First-principles data

According to DFT-r2SCAN, Cr2IrPt (Pmm2, no. 25) has a formation energy of -0.3 eV/atom. At the DFT-r2SCAN level, BaMg3Ga2 (C2/m, no. 12) shows a formation energy of -0.3 eV/atom. At the r2SCAN+rVV10 level, C16H8F4I2N4 (P-1) shows a formation energy of -0.1 eV/atom. At the DFT-r2SCAN level, CoRu4Ir4 (I4/mmm, no. 139) shows a formation energy of 0.0 eV/atom. According to r2SCAN+rVV10, Tl3ScPa2Te6 (C2/m, no. 12) has a formation energy of -0.8 eV/atom. According to DFT-r2SCAN, NaSr3RuO6 (R-3c, no. 167) has a formation energy of -2.4 eV/atom. According to DFT-r2SCAN, Sc5Ag4In (P4/mmm) has a formation energy of -0.3 eV/atom. According to DFT-r2SCAN, ScPtAs (F-43m, no. 216) has a formation energy of -1.3 eV/atom. At the DFT-r2SCAN level, CsRbSeO3 (P-3m1, no. 164) shows a formation energy of -1.6 eV/atom. According to DFT-r2SCAN, Na2Tl3OsO6 (C2/m, no. 12) has a formation energy of -1.2 eV/atom. According to DFT-r2SCAN, Ce3Os (Pnma, no. 62) has a formation energy of -0.1 eV/atom. According to DFT-r2SCAN, BaZr5N7 (Cmcm, no. 63) has a formation energy of -1.7 eV/atom.